Simulation summary

GGA-PBE gives rhombohedral CoCu [R-3m] (+1.5% strain along [11-20], no Poisson relaxation) a magnetization M of 0.79 Bohr magnetons per atom.

GGA-PBE gives cubic Zn4SnSiO8 [F-43m] a heat of formation of -1.63 eV/atom.

PET-OMAD-S (machine-learned potential) predicts that a sheet of P2Se3 (+1% uniaxial strain in its plane, at right angles to a shortest lattice vector) has a strain energy of 0.472 meV atom⁻¹ and a uniaxial stress (tension positive) of 0.329 N/m.

vdW-DF-cx predicts that rhombohedral GeSb2Se2Te2 [R-3m] (remark: doubtful: it includes the strain energy of another functional's geometry) has a heat of formation of -0.04 eV/atom.